First-principles data

| Compound | Symmetry | Method | Result |
|---|---|---|---|
| ZrFe₄Ir | F-43m | r2SCAN | ε2 at 0.5 eV excluding the intraband (Drude) term 52; ε2 at 0.75 eV excluding the intraband (Drude) term 54; ε2 at 1 eV excluding the intraband (Drude) term 50; ε2 at 1.25 eV excluding the intraband (Drude) term 34; ε2 at 1.5 eV excluding the intraband (Drude) term 39; ε2 at 2 eV excluding the intraband (Drude) term 26 |
| LiCuHfSeS₂ | Cmcm | r2SCAN | hole mass along the a-axis 0.22 m_0; hole effective mass along the c axis 0.79 m_0; effective mass of holes in the b direction 8.6 m_0 |
| HfCuP₂ | P4/nmm | r2SCAN | mean Bader charge on hafnium atoms 1.81 e; mean Bader charge on copper atoms 0.19 e; mean Bader charge on phosphorus atoms -1.00 e |
| Fe₂CuZn | Cmm2 | r2SCAN | principal EFG component Vzz at the Cu site -0.85 ×10²¹ V/m²; ηQ(Cu) 0.64; magnitude of e²qQ/h at the Cu site 4.52 MHz; highest-frequency Cu NQR line 2.41 MHz; principal EFG component Vzz at the Zn site -2.55 ×10²¹ V/m²; ηQ(Zn) 0.86 |
| Na3Bi2InS6 | C2/m | r²SCAN shifted to the HSE06 gap | long-wavelength limit of the optical refractive index n∞ 2.71; high-frequency relative permittivity 7.35; refractive index at 589 nm 2.98; long-wavelength birefringence 0.215; double refraction for 589 nm light 0.303; photon energy hν at the 1 per micron onset of direct absorption 2.92 eV |
| Ce₂PICl | P3m1 | r²SCAN+rVV10 | magnetic moment 0.0 μ_B/atom |
| skutterudite Rh₂Ge₃Se₃ | - | r2SCAN | mean Bader charge on rhodium atoms -0.21 e; mean Bader charge on germanium atoms 0.64 e; mean Bader charge on selenium atoms -0.50 e |
| stannite-type Cu₂CdGeTe₄ | - | r²SCAN+rVV10 | conduction-band effective mass 0.21 m_0 |
| FrNiPdF₅ | Imma | HSE06 | computed direct gap Eg^dir 3.16 eV; computed band-gap energy (incl. SOC) 3.12 eV |
| Na₄Sn₃S₈ | C2/c | r2SCAN | Sn–S nearest-neighbor distance 2.36 angstrom; Na–S nearest-neighbor distance 2.75 angstrom |
| HfWMn | Imma | r2SCAN | W–Mn nearest-neighbor distance 2.59 angstrom; nearest-neighbour spacing d(W–W) 2.59 angstrom; Hf–Mn nearest-neighbor distance 3.03 angstrom |
| Sr3Cu4Si2 | C2/m | r2SCAN | real part of the dielectric constant at a wavelength of 633 nm -4.5; imaginary relative permittivity (2nk) at 633 nm 15 |